Rh(NO2)3 (space group R3) was studied in r2SCAN, where its E_form equals -0.37 eV atom⁻¹.
Within r2SCAN+rVV10, CaSn(CO3)2 (space group P21) is found to have an E_form of -1.94 eV atom⁻¹.